First-principles data

formula, space group, method, remark, excess enthalpy over a mechanical mixture of Pnma LaYO₃ and Pnma LaAlO₃ [meV/atom]
La₄Y₃AlO₁₂, No. 2, DFT (r2SCAN), -, 65.26
La₂YAlO₆, No. 14, rSCAN, doubtful: it includes the strain energy of another functional's geometry, 67.02